Calculated properties

vdW-DF-C09 predicts that Sr2InAuN2 [P4mm] has a density of states within about 0.4 eV of the Fermi energy of 0.693 states/eV per atom.
PBEsol+D3(BJ) gives a 2D sheet of NaCN4H3O [Pmma] (2-layer) a calculated E_gap of 4.70 eV.
r2SCAN-L predicts that MoCuAl2 [Cmmm] has a density of states within about 0.4 eV of the Fermi energy of 0.394 states/eV per atom.
r2SCAN+rVV10 predicts that silicon-site antimony in titanite-type CaAlSiO4F (substituted fraction x = 1/4) has a M_tot per cell of 1 μ_B and a largest on-site spin moment of 0.218 μ_B.
HSE predicts that a Mg2Cd2S3Te(11-20) slab [R3m] (10.5 Å thick layer) has an ionisation energy of 6.04 eV.
GGA-PBEsol predicts that gold-site platinum in BaAuCu [P-6m2] (substituted fraction x = 1/8) (remark: doubtful) has a ΔE_sub of -0.13 eV.
r²SCAN predicts that Y3BiC6N12 [R3] (remark: doubtful) has an effective mass of electrons of 2.48 m_e.
r²SCAN gives Sc2NbB6 [P6/mmm] a density of states within about 0.4 eV of the Fermi energy of 0.171 states/eV per atom, a shear modulus (VRH average) of 239.3 GPa, a Hill-averaged Young's modulus of 533.3 GPa, a second-order elastic constant C11 of 587.5 GPa, a second-order elastic constant C12 of 46.51 GPa and a second-order elastic constant C13 of 96.18 GPa.
r²SCAN gives Ga substituting for Fe in K2FeGeTe4 [I-42m] (1 in 4) (remark: doubtful: the moment doesn't fit the electron count, so bands are partly filled on this k-mesh) a M_tot per cell of 11.25 μ_B and a largest on-site spin moment of 3.500 μ_B.
r²SCAN predicts that a ZrNiAl(10-10) slab [P-62m] (11.8 Å thick layer) has a work function of 3.69 eV.
r²SCAN gives Y4Ni2AlGa [P4/mmm] a density of states within about 0.4 eV of the Fermi energy of 0.586 states/eV per atom and an Y2NiGa–Y2NiAl mixing energy (P4/mmm endmembers as reference) of 6.055 meV atom⁻¹.
GGA-PBEsol gives a SrGaAlSe4(100) slab [P4/nbm] (7.7 Å thick layer) an EA of 3.75 eV.